With HSE06, we obtain for ZnSe a selenium–zinc distance for the 4 closest zinc neighbors of 2.47 Å and a k_stretch(Se–Zn) for the 4 nearest Zn atoms of 3.8 eV/Å².